Simulation summary

RPBE run on Cl diffusion along the coincidence interface of Mo(001) with TiN(001), matched at 8:9 surface cells, rotated by 45°, TiN strained by -0.7% and -0.7% (remark: the same calculation in r2SCAN missed its lab check; an idealized interface) finished: ΔE_sub of Cl relative to the most stable Cl state there = 0.00 eV, excess energy of the Cl_Mo–V_Mo defect complex over the most favorable Cl state there = 0.29 eV, relative energy of the Cl interstitial or interstitialcy, referenced to the most stable Cl state there = 1.25 eV
r²SCAN on r²SCAN+rVV10 geometries run on GeSe₂ (amorphous), one HCl molecule, at one cell's bottleneck, in a ring of 10 Ge and 10 Se atoms, centred 2.49 Å from the nearest atom of the undisturbed glass, closest contact H to Se 2.03 Å (remark: not checked against measurements; a learned potential made the glass) finished: permeation activation energy E_P (maximum along the most favorable pathway through the glass, measured from the free gas) = 0.50 eV, diffusion energy barrier ΔE_diff (top of the easiest pathway through the glass, with the lowest-energy site as zero) = 0.72 eV
r2SCAN run on α-quartz SiO₂ in P3₂21, C–H complex (C_Si–Hᵢ), net spin 1 μB at charge 0 and 0 μB at charge -1, in a metastable form at charge 0 (remark: one charge is never the lowest (negative U); such values missed their lab check) finished: photoluminescence linewidth at 0 K for recombination of a valence-band hole with the defect in charge state -1 = 0.62 eV
r²SCAN+rVV10 run on carbon occupying an interior nitrogen site in suspended monolayer WSi₂N₄ (remark: a shallow level, mostly set by the cell's size; depends on the cell's size; such values missed their lab check) finished: trap level E_t − E_v (0/-) = 0.43 eV, trap depth E_c − E_t (0/-) = 1.81 eV, (0/-1) charge transition level relative to the vacuum level = -4.78 eV
rev-vdW-DF2 run on dissociation of adsorbed SiBrCl into adsorbed SiBr and Cl on Mo/Si-terminated tetragonal MoSi₂(110) (remark: not checked against measurements) finished: reaction energy with each species adsorbed separately = -0.31 eV
TASK run on Si vacancy with N in place of C beside it near the interface of nitrided SiO2 on the polar faces of 4H-SiC, 3.2 Å into the 4H-SiC from interface 1, the Si face, (0001), of 4H-SiC against nitrided SiO2 (remark: one site in one model; the defect moves or rebonds away from this site; includes a wider rearrangement of the stack; its rebonding leaves an atom further out short of a bond; the same calculation in HSE06 missed its lab check) finished: (+3/+2) charge transition level above the VBM of 4H-SiC = 0.12 eV, (+2/+1) charge transition level above the VBM of 4H-SiC = 0.13 eV
B3LYP-D4/C-PCM run on second transition state in the aqueous oxidation of the Ge-Si bond of GeH2(OH)-SiH3 (a cluster model of SiGe) by H2O2 with HF, 3 further explicit waters, etchant at 1 mol/L, its parts already together, multistep oxidation; at this point: Ge-O forms, Si-O forms, Ge-Si breaks, O-O breaks and 2 H transfers finished: length of the Ge–Si bond to the leaving group = 3.227 Å, imaginary frequency magnitude = 512 1/cm, r(Ge–O, forming) = 2.499 Å, ∠(incoming group···central atom–leaving group) = 80 deg
r²SCAN on HSE06 geometries run on alpha-quartz GeO₂ in P3₁21, Hf–N complex (Hf_Ge–N_O), charge +1, spin 1, about C1 symmetry, nucleus: N with 1 Ge at 1.90 Å and 1 Hf at 2.35 Å, part of the defect and with the most spin finished: ¹⁴N nuclear quadrupole coupling constant = -3.58 MHz, integrated spin magnetization in the atom's Voronoi volume = 1.850 electrons
r²SCAN+rVV10 run on Si(110) with every top Si atom bearing a single H, etch step (*Si)(*SiH)SiCl2 + Cl(g) → (*SiH)SiCl3 + *Si• (Cl• breaking the Si-Si back bond; once the site has reacted with 1 HCl), 1.25 nm² cell (remark: other bonds change too; without the halogen atom's spin-orbit coupling) finished: change in zero-point energy from the separated reactants to the product = 0.04 eV
r2SCAN run on P42/nmc tetragonal HfO₂, Be on 3.12% of cation sites, compensating O vacancies on 1.56% of O sites, clamped to the polar phase's (111) plane at -2% biaxial strain, in its own lowest orientation, one quasi-random Hf31BeO63 cell (remark: not checked against measurements; the tetragonal cell is distorted, and is tetragonal only on average) finished: shortest cell edge in the pseudocubic setting = 5.075 Å, intermediate edge length of the pseudocubic cell = 5.076 Å, longest pseudocubic lattice constant = 5.137 Å
HSE06 run on wurtzite GaN in P6₃mc, Cd–P complex (Cd_Ga–P_N), charge 0, spin 1/2, about Cs symmetry, nucleus: Cd with 3 N at 2.12 to 2.13 Å and 1 P at 2.42 Å, part of the defect, 2.42 Å from the atom with the most spin (remark: the isotropic part lacks core polarization) finished: ¹¹¹Cd isotropic hyperfine coupling constant = 300 MHz, ¹¹¹Cd dipolar hyperfine constant A_dip (A∥ = A_iso + 2A_dip) = -77.1 MHz
PBEsol (partly with r²SCAN force constants) + T-matrix and Boltzmann transport run on c-BN, substitutional Co on the B site (Co_B), neutral, 2 unpaired electrons (remark: the same calculation in r2SCAN missed its lab check; leaves out scattering by the defect's spin or reorientation; rough, as its electronic state depends on the k-points; the force constants are rough; sensitive to a small gap between the defect's levels) finished: phononic thermal conductivity at 300 K with 1 × 10¹⁷ defects per cubic centimeter = 864 W/m-K, κ_L at 300 K with 1 × 10¹⁸ defects/cm³ = 829 W/m-K, lattice thermal conductivity at 300 K for a defect concentration of 1 × 10¹⁹ cm⁻³ = 660 W/m-K, lattice thermal conductivity κ_L (300 K, 1e20 defects/cm³) = 315 W/m-K